Simulation summary

1. the reactant complex of the gas-phase protolysis TiCl4 + CH3CH2OH → Ti(CH3CH2O)Cl3 + HCl, singlet: ωB97X-D3(BJ) Ti-Cl internuclear distance for the bond broken in going from reactants to products 2.22 Å, Mayer bond order (MBO) of the Ti–Cl bond cleaved during the reaction 1.06, H-O internuclear distance for the bond broken in going from reactants to products 0.97 Å, Mayer bond order (MBO) of the H–O bond cleaved during the reaction 0.94, r_Ti–O (bond formed during the reaction) 2.22 Å, Mayer bond order of the Ti–O bond formed in the reaction 0.31